DFT results

## Y16SnC7S8 (P-1)
DFT-HSE06 results
volumetric mass density: 4.94 g/cm3
E_compound − E_competing phases: 85 meV atom⁻¹

## orthorhombic tantalum germanide (Ta2Ge) (Pnma, No. 62)
DFT-r2SCAN results
volumetric mass density: 14.27 g/cm3
E_compound − E_competing phases: 6 meV atom⁻¹
atomization energy per atom: 6.98 eV/atom
total density of states (TDOS) at EF: 0.33 per eV per atom

## Y2Sc2O (P4/mmm)
DFT-r2SCAN results
proportion of the equilibrium crystal habit covered by {001} faces: 8.3 %

## monoclinic cesium indium antimonide (Cs2In2Sb3) (P21/c, No. 14), Cl_i defect
the study of a defect (r²SCAN+rVV10, against HSE06's band edges) results
defect formation energy E_f (EF at midgap, most favorable chemical potentials): 1.01 eV
ΔEf of the interstitial (EF at mid-gap, μ of the pure element): -2.25 eV